Calculated properties

HSE06+D3 gives HfS₃ (#11) a calculated energy gap of 1.93 eV. Measurements on it find an optical gap of 1.95 eV (ZrSe3 type, diffuse reflectance spectroscopy). PBEsol predicts that LiLuSeTe (#156) has a static k value of 12.8.